DFT results

With PBEsol on r²SCAN+rVV10 geometries, we obtain for Zr-doped anatase TiO₂ (1 Zr replacing Ti per 16 f.u.) (stress-free, space group P-4m2, the ideal anatase cell's axes a ≤ b) (remark: not checked against measurements) a mean Born effective charge of Ti along a of 6.51 e, a mean Born effective charge of Ti along b of 6.51 e, a mean Born effective charge of Ti along c of 5.67 e, a mean Born effective charge of Zr along a of 6.04 e, a mean Born effective charge of Zr along b of 6.04 e and a mean Born effective charge of Zr along c of 5.69 e.